crystal & space group & method & ordinary refractive index at 589 nm & real part of the refractive index for E ∥ c at 589 nm \\
\hline
La3AsO3 & R-3 & r2SCAN shifted to the HSE06 gap & 2.46 & 2.72 \\